- HfTiBC (space group Pc), 2 + 2 superlattice: PBEsol mean nearest-neighbour (NN) distance of boron for a coordination number of 2 1.753 Å, mean nearest-neighbour (NN) distance of carbon for a coordination number of 2 1.678 Å
- Cd2Hg2S3Se (space group Pmm2), 2 + 2 superlattice: r2SCAN CBM effective mass 0.05 m₀